Calculated properties

Compound & Space group & System & lab value & Method & Remark & Result \\
\hline
Be2SiO4 & I-42d & - & Be2SiO4 (phenacite, R-3): linear thermal expansion coefficient 6.39 10⁻⁶/K & fully quasi-harmonic phonons in HSE06 (with r2SCAN's k-mesh correction) & - & mean linear thermal expansivity at T = 300 K from fully quasi-harmonic HSE06 phonons 3.8 ×10⁻⁶ K⁻¹ \\
ZrTiB4 & P6/mmm, #191 & - & - & r²SCAN & - & bulk elastic modulus 250 GPa \\
Si2As2O7 & Fdd2 & - & - & r²SCAN & - & mass density 2.94 g/cm^3; atomisation energy per atom 5.36 eV/atom \\
SnGe6Si & I-42m, #121 & gap: own, wavelength: 365, period: 100, width: 30, height: 150 & - & r2SCAN, with independent particles & - & thin-film refractive index (n) at λ = 365 nm 4.23; 365 nm k value of the film 2.44 \\
ScGaAl2 & P4/mmm, #123 & spin-orbit: if heavy & - & r²SCAN & - & minimum over directions of the phonon-limited resistivity ρ at 300 K (r2SCAN, with SOC correction if any) 7.10 micro-ohm cm; ratio of worst-direction to best-direction resistivity in r2SCAN, after any SOC correction 1.12; phonon contribution to the resistivity at 77 K from Ziman's formula with the r2SCAN functional and any spin-orbit coupling (SOC) correction 0.77 micro-ohm cm; d ln ρ_e-ph/dT at T = 300 K (r2SCAN, SOC-corrected where applicable) 0.393 % per K; Drude relaxation time at 300 K (r2SCAN, with any spin-orbit correction) 17.6 fs; plasma energy ħω_p calculated with r2SCAN, including any SOC shift 6.02 eV \\
LiMgAlF6 & P4_2nm, #102 & - & - & DD-r2SCANH & - & theoretical band gap E_g 14.41 eV \\
Cu4Zn3Ga & R-3m & - & - & r2SCAN, from the Fermi surface & - & average Drude plasma frequency 8.89 eV \\
BeWO4 & I41/amd & - & - & HSE & - & magnetic moment 0.00 μB/atom \\
rock-salt TiC & Fm-3m, #225 & - & - & HSE & - & theoretical band gap E_g 0.00 eV \\
RbFe3Te3 & P2_1/m, #11 & - & - & r²SCAN & - & E_form -0.32 eV/atom \\
IrBO3 & P6_3/m, #176 & (10-10)-oriented surface & - & r²SCAN & - & surface energy per unit area 1.15 J m-2 \\
Sc2B2Se & R-3m & spin-orbit: if heavy & - & r²SCAN & - & r2SCAN resistivity of a square wire of width 8 nm at 300 K, including any spin-orbit correction 48.0 micro-ohm cm \\
YIrH6 & F-43m & - & - & r²SCAN & - & cell volume per atom 10.0 Å^3/atom \\
Cs4K2Ti2O7 & P2_1/c, #14 & temperature: 300 & - & r²SCAN & - & maximum directional lattice thermal conductivity at 300 K from the Boltzmann transport equation with r2SCAN 0.61 W m-1 K-1; mean κ_lat at 300 K with no phonon–isotope scattering (r2SCAN phonon BTE) 0.58 W m-1 K-1; four-phonon scattering rate of heat-carrying phonons normalized to their total rate at 300 K (Boltzmann equation, r2SCAN functional) 17.9 %; phonon mean free path at which the normalized cumulative κ_L reaches 0.5 (BTE with r2SCAN, T = 300 K) 9.0 nm; lattice thermal conductivity along the a axis at 300 K from the Boltzmann transport equation with r2SCAN 0.59 W m-1 K-1; r2SCAN lattice thermal conductivity κ_L in the b direction at 300 K from the phonon Boltzmann equation 0.61 W m-1 K-1 \\
ZnMo3O7 & R3 & (10-11) surface & - & r²SCAN & - & surface energy per unit area 1.16 J m-2 \\
Zr10Ir9AuGe2Sb8 & Cm, #8 & (101)-oriented surface & - & r2SCAN+rVV10 & may be polar & surface energy per unit area 2.02 J m-2 \\